Simulation summary

compound	symmetry	functional	electrons per atom (filled shells, Ga 4p)	band centre from the Fermi level (filled shells, Ga 4p) [eV]
GaPdSc₃	Cmcm, orthorhombic	DFT-r2SCAN	2.8	-2.31